Computed values

the aqueous cleavage of the Si-O bond of Si(OH)3-OSiH3 (a cluster model of SiO2) by H2SO4, 3 further explicit waters, etchant at 1 mol/L, its parts already together, associative path / ωB97M-V/SMD//B3LYP-D4 (remark: this method missed its lab check; in ωB97M-V/SMD it lies below a neighboring minimum, so is no barrier from that side) / Gibbs free energy of the first transition state (Si-O bond formation and 2 H transfers) relative to the separated reactants at 25 °C 59.5 kJ/mol
the aqueous oxidation of the Si-Si bond of Si(GeH3)2(OH)-SiH3 (a cluster model of SiGe) by H2O2, 3 further explicit waters, etchant at 1 mol/L, multistep oxidation / PBE0-D3(BJ)/SMD//B3LYP-D4 (remark: this method missed its lab check; in ωB97M-V/SMD it lies below a neighboring minimum, so is no barrier from that side) / Gibbs free energy of the first transition state (Si-O bond formation and H transfer) relative to the separated reactants at 25 °C 69.7 kJ/mol
aqueous Mo-O scission with the HF/H₃O⁺ pair as the etchant (MoO₂(OH)-OMoO₂OH cluster for MoO₃), explicit solvation by 3 extra waters, 1 molar etchant in preassociated form, bond from metal to entering group formed first / ωB97M-V/SMD//B3LYP-D4 (remark: this method missed its lab check; in ωB97M-V/SMD it lies below a neighboring minimum, so is no barrier from that side; includes the metal's uptake of water; the metal may hold too few waters; forms with a further bridge, which can be much lower, were left out) / Gibbs free energy of the first transition state (Mo-F bond formation and H transfer) relative to the separated reactants at 25 °C 27.6 kJ/mol / ΔG(separated reactants → Mo-O cleavage TS3) at 25 °C 25.6 kJ/mol
Ge-H scission by OH⁻ (aq., Ge(SiH₃)F₂-H cluster for SiGe), explicit solvation by 3 further H2O, 1 mol dm⁻³ etchant, by an associative mechanism / r2SCAN-D4/SMD//B3LYP-D4 (remark: this method missed its lab check; no saddle was found, so a constrained structure stands in for it) / Gibbs free energy of the first transition state (Ge-O bond formation and H transfer) relative to the separated reactants at 25 °C 31.1 kJ/mol / free energy of the second transition state (Ge–H bond breaking) relative to the isolated reactants at 25 °C 70.1 kJ/mol
the aqueous cleavage of the Si-Si bond of SiH2(OH)-SiH2OH (a cluster model of silicon) by water, 3 further explicit waters, in pure water, associative path / DLPNO-CCSD(T)/CBS//B3LYP-D4 plus ωB97M-V/SMD solvation (remark: this method missed its lab check; in ωB97M-V/SMD it lies below a neighboring minimum, so is no barrier from that side) / Gibbs free energy of the first transition state (Si-O bond formation and 2 H transfers) relative to the separated reactants at 25 °C 100.9 kJ/mol
scission of the Si-N bond of SiF₃-NHSiH₃ (a Si3N4 model cluster) by HF₂⁻ in aqueous solution, explicit solvation by 3 further H2O, 1 mol dm⁻³ etchant, by an associative mechanism / ωB97M-V/SMD//B3LYP-D4 (remark: this method missed its lab check; the vibrations don't confirm a saddle) / G_rel of the 1st TS (forming Si–F bond, 25 °C, zero at separated reactants) 23.5 kJ/mol
the aqueous cleavage of the Si-O bond of Si(OH)3-OAs(OH)2 (a cluster model of arsenic-doped oxide) by water (helped by H3PO4), 3 further explicit waters, etchant at 1 mol/L, associative path / PBE0-D3(BJ)/SMD//B3LYP-D4 (remark: this method missed its lab check; in ωB97M-V/SMD it lies below a neighboring minimum, so is no barrier from that side) / G_rel of the 1st TS (forming Si–O bond, 25 °C, zero at separated reactants) 55.0 kJ/mol
Si-Sn bond breaking by HF(aq) in SiGeSn modeled as a SiH₂(OH)-SnH₃ cluster, explicit solvation by 3 further H2O, 1 mol dm⁻³ etchant, by an associative mechanism / PBE0-D3(BJ)/SMD//B3LYP-D4 (remark: this method missed its lab check; in ωB97M-V/SMD it lies below a neighboring minimum, so is no barrier from that side) / Gibbs free energy of the first transition state (Si-F bond formation and 2 H transfers) relative to the separated reactants at 25 °C 53.0 kJ/mol / G(TS2, 2 H transfers) − G(separated reactants) at 25 °C 50.5 kJ/mol